Simulation summary

Crystal & Space group & Case & Method & Remark & Result \\
\hline
ordered Sn$_{0.25}$Ge$_{0.375}$Si$_{0.375}$ & Pm, monoclinic & - & PET-OMAD-S (machine-learned potential) & - & softest optical mode frequency at q = 0 (negative if unstable) 32.72 cm^-1 \\
MoFeB & Fmmm, orthorhombic & (001) plane strained biaxially by +3% & SevenNet-0 (machine-learned potential) & - & strain energy E$_{s}$ 16.46 meV atom⁻¹; direction-averaged in-plane stress σ$_{ip}$ (positive for tension) 7.561 GPa \\
Zn2As2O7 & C2/m & -2% biaxial strain in the (010) plane & r²SCAN & - & electron effective mass 0.31 m0 \\
ordered Al$_{0.5}$In$_{0.5}$P & P4/mmm, tetragonal & - & r²SCAN & - & DOS within ~0.2 eV of E$_{F}$ 0.474 states/eV per atom \\
ordered Ge$_{0.25}$Si$_{0.75}$ & R3m, rhombohedral & +1.2% [0001] uniaxial strain & PBEsol & - & computed energy gap 0.3 eV \\
Li$_{2}$TiWO$_{6}$ & R3, rhombohedral & - & HSE06 & - & computed direct band gap 4.249 eV \\
Hf$_{3}$Co$_{3}$Ge$_{2}$Si & P-6, hexagonal & - & PBEsol & - & magnetization M 0.0 μ_B/atom \\
LuTaS$_{2}$ & R-3m, rhombohedral & - & LDA & - & DOS within ~0.2 eV of E$_{F}$ 0.739 states/eV per atom; ⟨v$_{F}$⟩ 4.598 10⁵ m/s \\
WMoS$_{2}$Se$_{2}$ & P3m1, trigonal & (0001) plane strained biaxially by -2.4% & PBE+D3(BJ) & - & lattice strain perpendicular to the (0001) planes 0.894 % \\
FePt$_{2}$Ni & P4/mmm, tetragonal & - & PBE & not the ground state & DOS within ~0.2 eV of E$_{F}$ 0.815 states/eV per atom; ⟨v$_{F}$⟩ 3.508 10⁵ m/s; spin polarization ratio near the Fermi energy -54.50 %; largest atomic spin magnetic moment 3.220 μB \\
CaCd$_{4}$La & F-43m, cubic & constrained to the BaCd$_{4}$La lattice & PBEsol & - & computed energy gap 0.0 eV \\
BiSbSTe$_{2}$ & R3m, rhombohedral & - & LDA & - & volume 29 Å³ per atom \\